Calculated properties

formula  space group  case  functional  result
Si: silicon with 1 O and 2 H added, and 1 Si removed, structure ce154e  -  -  Ours   (PBEsol)  energy from the start 0.13 eV
yttrium scandium aluminum oxide YScAl2O6  Pmc2_1  -  r2SCAN meta-GGA  density 4.83 g/cm³; cohesive energy 6.82 eV/atom
BAs doped with zinc (10^19.65 cm⁻³) and nitrogen (10^15.4 cm⁻³) and annealed at 700 °C following growth at 900 °C in 10^−1 bar of hydrogen with anion share 0  -  -  VASP (PBEsol with hybrid band edges)  log10 of the holes per cm³ 19.65; acceptor level 0.0896 eV; log10 of the compensating charge per cm³ 13.11; log10 of the solubility per cm³ 15.78; supersaturation 1.51 eV
cesium scandium sulfide CsScS2  R-3m  -  r2SCAN+rVV10  energy of formation -2.01 eV per atom
H|Ge1Si1|H at −0.5% strain with 6×10¹² holes per cm²  -  -  Ours   (LDA, rigid bands)  Stark shift of the gap 12 meV
half-Heusler IrZrSb  -  ISPIN = 1  r2SCAN meta-GGA  density 10.61 g/cm³; cohesive energy 6.23 eV/atom
palladium fluoride PdF4  I4_1md  -  r2SCAN meta-GGA  density 4.80 g/cm³; energy above competing phases -104 meV/atom; cohesive energy 2.89 eV/atom
Li3Pd intermetallic  Fm-3m  (111)-oriented surface  r2SCAN meta-GGA  surface energy 0.70 J/m²